Simulation summary

Formula & Space group & Case & Method & Density of states within about 0.2 eV of the Fermi energy [states/eV per atom] \\
\hline
Pt2Si & I4/mmm & (101) surface, 9.9 Å film & optB86b-vdW & 0.301 \\